DFT results

hexagonal AcSi2 (P6/mmm) / RPA on RPBE's orbitals, for r²SCAN+rVV10's lowest face / surface formation energy calculated within the random-phase approximation (RPA): 0.82 J/m2
cubic ScNi (Pm-3m) / RPA on RPBE's orbitals, for r²SCAN's lowest face / surface formation energy calculated within the random-phase approximation (RPA): 1.59 J/m2